The band of the antisymmetric N-H stretch of hydrogen-bonded NH2 bonded to Si (one mode per cell) at the reacting site after the step N-H* + Ru(EtCp)(dmpd) → N-Ru(EtCp)* + Hdmpd (dmpd = 2,4-dimethylpentadienyl) on β-Si3N4(0001) with 6.0 NH2 and 6.0 NH per nm² (1.5 nm² cell) was studied in r2SCAN+rVV10 (remark: such values missed their lab check in r2SCAN+rVV10; the product may have lower forms; rough for a hydrogen-bonded group), where its Morse-corrected vibrational frequency equals 3396 cm^-1.
The band of the O-H stretch of weakly hydrogen-bonded OH bonded to Si (the higher in wavenumber of 2 such; one mode per cell) at the reacting site after the step O-Hf(C5H5)(OH)2* + H2O → O-Hf(OH)3* + CpH (earlier: HfCp(NMe2)3 binds at O-H and loses NMe2 as HNMe2, then H2O replaces the grafted group's NMe2 with OH, releasing HNMe2 (twice)) on (101)-oriented alpha-cristobalite SiO<sub>2</sub> with 4.9 Q3 Si-OH surface sites per nm² (1.6 nm² cell) was studied in r2SCAN+rVV10 (remark: such values missed their lab check in r2SCAN+rVV10; the product may have lower forms; rough for a hydrogen-bonded group), where its Morse-corrected vibrational frequency equals 3562 cm^-1.